When the (010) surface of SnZn5Sc6 in Cmmm (7.1 Å slab) is calculated with r2SCAN+rVV10, the density of states within about 0.2 eV of the Fermi energy is 0.908 states/eV per atom. We ran r2SCAN+SOC on the (110) surface of AlFeMnNb in F-43m (4.2 Å slab) and found that its density of states within about 0.2 eV of the Fermi energy is 0.638 states/eV per atom, its highest spin moment of any atom is 3.097 μB and its maximum absolute m_orb over all atomic sites is 0.045 μB. When the (101) surface of Au2SiTe4 in I-42m (15.6 Å slab) is calculated with r2SCAN+SOC, the density of states within about 0.2 eV of the Fermi energy is 0.573 states/eV per atom. We ran HSEsol on the (110) surface of CuAgScY in P4mm (11.9 Å slab) and found that its density of states within about 0.2 eV of the Fermi energy is 0.594 states/eV per atom. When the (110) surface of Cu2Ag3 in I4/mmm (7.9 Å slab) is calculated with DFT (LDA), the density of states within about 0.2 eV of the Fermi energy is 0.272 states/eV per atom. We ran DFT-PBEsol on Au3Sn2Ge2 in C2/m and found that its density of states within about 0.2 eV of the Fermi energy is 0.329 states/eV per atom. When the (010) surface of FeSr2O3 in Immm (7.6 Å slab) is calculated with DFT-PBEsol, the density of states within about 0.2 eV of the Fermi energy is 0.445 states/eV per atom, the spin polarization around the Fermi energy is -100 % and the highest spin moment of any atom is 2.929 μB. When CrTa2 in I4/mmm is calculated with DFT-PBEsol, the density of states within about 0.2 eV of the Fermi energy is 1.138 states/eV per atom, the Fermi velocity averaged over the Fermi surface is 3.915 10⁵ m/s, the arithmetic mean of the Voigt and Reuss shear moduli is 46.39 GPa, the aggregate Young's modulus Y (VRH) is 130.2 GPa, the c11 is 347.1 GPa and the c12 is 155.9 GPa. When the (11-20) surface of Al2CrNb3C2 in P3m1 (6.1 Å slab) is calculated with DFT-PBEsol, the density of states within about 0.2 eV of the Fermi energy is 0.729 states/eV per atom, the spin polarization around the Fermi energy is 6.07 % and the highest spin moment of any atom is 1.648 μB. We ran DFT-r2SCAN on the (101) surface of Rh4IrNb5 in P4/mmm (11.2 Å slab) and found that its density of states within about 0.2 eV of the Fermi energy is 0.790 states/eV per atom. When the (100) surface of CoHfSi2 in Cmcm (9.3 Å slab) is calculated with DFT-HSE06, the density of states within about 0.2 eV of the Fermi energy is 0.359 states/eV per atom. We ran DFT (LDA) on the (100) surface of Y2Ni2Ga in Immm (8.3 Å film) and found that its density of states within about 0.2 eV of the Fermi energy is 0.868 states/eV per atom.